[rev-vdW-DF2] Nb–ligand bond breaking in Nb(N(CH3)2)3* to form Nb(N(CH3)2)2* and N(CH3)2* on the Si-terminated NbSi2(10-12) slab (remark: the surface itself rearranges; the barrier may be too low, as DFT didn't follow the whole path): TS Nb···N distance (bond cleavage) = 3.99 angstrom, imaginary frequency of the transition state (magnitude, rigid slab) = 86 cm-1, net charge on the adsorbate at the saddle point (Bader partitioning) = -0.29 e, ZPE correction to E_a,fwd = -0.07 eV